First-principles data

Crystal & Symmetry & Functional & Remark & DFT-r2SCAN energy of side-by-side H$_2$ dissociation products [eV] \\
\hline
ZrOs$_2$Si$_2$(010) surface & Pbca, no. 61 & DFT-r2SCAN & on (010), next to Os and Zr & -0.91 \\